Simulation summary

InSc₂N₃ in Immm, orthorhombic, +4.5% shear strain between [100] and [010] / DFT-PBEsol / avg. NN distance r_NN: 2.226 angstrom / minimum distance from In to its nearest neighbors: 2.270 angstrom / longest center-to-vertex distance in the In coordination polyhedron: 2.330 angstrom
SnTiZrSe₆, 2D sheet, +2.4% biaxial strain in its plane / DFT-r2SCAN / avg. NN distance r_NN: 2.625 angstrom / thickness between the outermost atoms: 3.199 angstrom / minimum distance from Se to its nearest neighbors: 2.504 angstrom / longest center-to-vertex distance in the Se coordination polyhedron: 2.845 angstrom
InGaS2 in R3m, on the lattice of InGaSe2 / PBE+D3(BJ) / avg. NN distance r_NN: 2.494 angstrom / average S-site bond length (3 nearest neighbors): 2.494 angstrom
ordered ZrS₀.₂₅Se₁.₇₅, 2D sheet, -1.5% biaxial strain in its plane / DFT-PBE / avg. NN distance r_NN: 2.656 angstrom / thickness between the outermost atoms: 3.281 angstrom / minimum distance from S to its nearest neighbors: 2.554 angstrom / longest center-to-vertex distance in the S coordination polyhedron: 2.558 angstrom
barium oxide in P4/nmm, tetragonal / PBE+D3(BJ) (remark: doubtful) / avg. NN distance r_NN: 2.574 angstrom / a: 4.656 angstrom / lattice parameter c: 3.751 angstrom / average Ba-site bond length (4 nearest neighbors): 2.574 angstrom
Fe₅Ti₃ in Im3̄m, cubic, -3% biaxial strain in the (001) plane, other dimensions held / DFT-PBEsol / avg. NN distance r_NN: 2.451 angstrom / minimum distance from Fe to its nearest neighbors: 2.451 angstrom / longest center-to-vertex distance in the Fe coordination polyhedron: 2.451 angstrom
gallium tantalate in P2/c, monoclinic, on the lattice of InTaO4 / DFT-PBEsol / avg. NN distance r_NN: 1.991 angstrom / average Ga-site bond length (6 nearest neighbors): 2.103 angstrom
AgIr in Cmmm, orthorhombic, on the lattice of IrCu / DFT-r2SCAN / avg. NN distance r_NN: 2.573 angstrom / average Ag-site bond length (10 nearest neighbors): 2.623 angstrom
PtSnS₄ in P2/m, monoclinic, +1% biaxial strain in the (100) plane, other dimensions held / PBE+D3(BJ) / avg. NN distance r_NN: 2.438 angstrom / minimum distance from Pt to its nearest neighbors: 2.411 angstrom / longest center-to-vertex distance in the Pt coordination polyhedron: 2.414 angstrom
farringtonite Mg₃P₂O₈ in P2₁/c, monoclinic, +1.5% shear strain between [100] and [010] / DFT-PBE / avg. NN distance r_NN: 1.655 angstrom / minimum distance from O to its nearest neighbors: 1.542 angstrom / longest center-to-vertex distance in the O coordination polyhedron: 1.565 angstrom
WHfO₅ in Pmn2₁, orthorhombic, +1% biaxial strain in the (010) plane, other dimensions held / DFT (LDA) / avg. NN distance r_NN: 1.893 angstrom / minimum distance from W to its nearest neighbors: 1.783 angstrom / longest center-to-vertex distance in the W coordination polyhedron: 2.081 angstrom
wurtzite aluminum phosphide, +3% uniaxial strain along [11-20], other dimensions held / DFT-PBEsol / avg. NN distance r_NN: 2.383 angstrom / minimum distance from P to its nearest neighbors: 2.383 angstrom / longest center-to-vertex distance in the P coordination polyhedron: 2.399 angstrom
Al₂GaInSb₄ in P4̄m2, tetragonal, +2% uniaxial strain along [110], other dimensions held / DFT-PBE / avg. NN distance r_NN: 2.741 angstrom / minimum distance from Ga to its nearest neighbors: 2.731 angstrom / longest center-to-vertex distance in the Ga coordination polyhedron: 2.731 angstrom
NiCo₇Si₈ in R3, rhombohedral, +1.5% biaxial strain in the (0001) plane, other dimensions held / DFT-PBEsol / avg. NN distance r_NN: 2.322 angstrom / minimum distance from Co to its nearest neighbors: 2.311 angstrom / longest center-to-vertex distance in the Co coordination polyhedron: 2.767 angstrom
GeSi₂O₆ in C2, monoclinic, +1.5% biaxial strain in the (001) plane, other dimensions held / DFT-PBE / avg. NN distance r_NN: 1.646 angstrom / minimum distance from Si to its nearest neighbors: 1.628 angstrom / longest center-to-vertex distance in the Si coordination polyhedron: 1.637 angstrom
gallium phosphide in Fm3̄m, cubic, on the lattice of InP / DFT-PBEsol / avg. NN distance r_NN: 2.726 angstrom / average Ga-site bond length (6 nearest neighbors): 2.726 angstrom